| formula | space group | case | theory | distance between Ca and its closest neighboring atom at the core, charge 0 [Å] | Löwdin Q(Ca), core site, charge state 0 [e] | distance from the dislocation core center to the most stable site, q = 0 [Å] | excess Voronoi volume of its most stable site in the clean dislocation core, for charge state 0 [%] |
|---|---|---|---|---|---|---|---|
| gallium nitride GaN | P6₃mc, hexagonal | Ca replacing Ga at an edge-type threading dislocation with an a-type Burgers vector, Burgers vector 1/3⟨11-20⟩, line along [0001], glide plane (1-100), core structure: 5/7 ring, one defect per 10.4 Å of line | r2SCAN | 2.30 | 1.80 | 3.6 | 14.3 |